DFT results

- cubic diamond (C), Os$_{\mathrm{C}}$, charge +1, spin 1/2, about D2d symmetry, nucleus: C with 4 C at 1.51 to 1.56 Å, 2.59 Å from the atom with the most spin, mean of 8 alike: r²SCAN on HSE06 geometries (remark: another electronic state than HSE06's; in a test radical the isotropic part was over 25% off the all-electron value) A$_{iso}$(¹³C) 28.2 MHz, dipolar ¹³C hyperfine coupling constant T (A∥ = a$_{iso}$ + 2T) 3.44 MHz